{"compound": "perovskite CaTiO3 with 1 Al for Ti and 1 F for O in 8 formula units", "system": "lowest arrangement found, stress-free, space group P1, pseudocubic axes a ≤ b ≤ c, single domain at 0 K and fixed strain", "method": "DFT (PBEsol)", "remark": "the same calculation in r2SCAN+rVV10 missed its lab check; the cell is polar, so this may be a frozen ferroelectric's response; r2SCAN+rVV10 overestimates undoped CaTiO3's permittivity", "average static permittivity ⟨εs⟩": 156, "static dielectric constant ε0 in the a direction": 120, "static dielectric constant along b": 162, "static dielectric tensor component εcc": 184}
{"compound": "vacancy-compensated Ca-doped ZrO2 (monoclinic, P21/c) with 3.12% Ca on cation sites and 1.56% vacancies on O sites", "system": "clamped to the polar phase's (111) plane at +3% biaxial strain, in its own lowest orientation, one quasi-random Zr31CaO63 cell", "method": "r2SCAN+rVV10", "remark": "not checked against measurements", "one third of the trace of the static dielectric tensor at fixed strain": 21.1, "clamped out-of-plane static dielectric constant, long axis tilted ~55° and 2-fold axis ~55° from the film normal, the normal lying within the obtuse angle": 21.6, "average ion-clamped dielectric constant ε∞": 4.94, "minimum principal static dielectric constant (clamped, constant strain)": 17.6, "intermediate principal static κ at fixed strain": 22.2, "ε_max^S (static, largest principal value)": 23.6}